{"formula": "H interstitial near the m-HfO2(001)/a-SiO2 interface", "case": "z = 0.2 Å into a-SiO2 (z = 0 at interface 2), nearest bonded atoms 1 O at q = +2, 1 Hf and 1 Si at q = -1", "xc": "HISS", "remark": "one site in one model; a metastable level in HSE06; includes a wider rearrangement of the stack; its rebonding leaves an atom further out short of a bond; the H stays a proton, with its electrons on the stack's own atoms; the same calculation in HSE06 missed its lab check", "defect level (+1/0) measured from the valence band edge of monoclinic HfO2 [eV]": 5.37, "defect level (0/-1) measured from the valence band edge of monoclinic HfO2 [eV]": 4.31}